Calculated properties

r²SCAN+U predicts that an oxygen interstitial in ordered Sr2.5Ca0.5Fe2O6 [Amm2] has a relaxation volume of one O interstitial of 0.4 Å^3, a change in total magnetic moment of the cell on adding one O atom of 0.76 μB and a magnitude of the relaxation volume of a single O interstitial of 0.4 Å^3.

r2SCAN predicts that interstitial O in Ba2ZnO3 [Imm2] has a relaxation volume of one O interstitial of 2.0 Å^3 and a change in total magnetic moment of the cell on adding one O atom of 2 μB.

r2SCAN predicts that an oxygen interstitial in Ba22 O39 Rb2 Si8 [P4/m] has a relaxation volume of one O interstitial of -6.5 Å^3 and a change in total magnetic moment of the cell on adding one O atom of 2 μB.